First-principles data

We ran r2SCAN+rVV10 on a free-standing (011) slab of polar orthorhombic (Pca21) Hf0.5Zr0.5O2 with 8 cation layers (polar axis c, Hf and Zr in alternate planes, at +1.5% biaxial strain, with 1 × (OH⁻ added on the positive face and H⁺ added on the negative face) per 39 Å² cell) (remark: not checked against measurements) and found that its effective coordination number (ECN) in cation layer 1, counting from the positively polarised face is 5.5, its effective coordination number (ECN) in cation layer 2, counting from the positively polarised face is 6.5, its effective coordination number (ECN) in cation layer 3, counting from the positively polarised face is 6.7, its effective coordination number (ECN) in cation layer 4, counting from the positively polarised face is 6.7, its effective coordination number (ECN) in cation layer 5, counting from the positively polarised face is 6.6 and its effective coordination number (ECN) in cation layer 6, counting from the positively polarised face is 6.6.

We ran r2SCAN+rVV10 on a free-standing (101) slab of polar orthorhombic (Pca21) HfO2 with 8 cation layers (substitutional N (positive side) and F (negative side) on O sites, 1 of each per 36 Å², polar c-axis) (remark: not checked against measurements) and found that its effective coordination number (ECN) in cation layer 1, counting from the positively polarised face is 4.7, its effective coordination number (ECN) in cation layer 2, counting from the positively polarised face is 6.2, its effective coordination number (ECN) in cation layer 3, counting from the positively polarised face is 6.8, its effective coordination number (ECN) in cation layer 4, counting from the positively polarised face is 6.7, its effective coordination number (ECN) in cation layer 5, counting from the positively polarised face is 6.7 and its effective coordination number (ECN) in cation layer 6, counting from the positively polarised face is 6.8.

When an unsupported 6-cation-layer ZrO2 (010) slab cleaved from the monoclinic P21/c phase (1×2 in-plane supercell, unpassivated) is calculated with r2SCAN+rVV10 (remark: not checked against measurements), the layer-resolved ECoN averaged over both slab faces, cation layer 1 from the surface is 5.2, the layer-resolved ECoN averaged over both slab faces, cation layer 2 from the surface is 6.4 and the layer-resolved ECoN averaged over both slab faces, cation layer 3 from the surface is 6.5.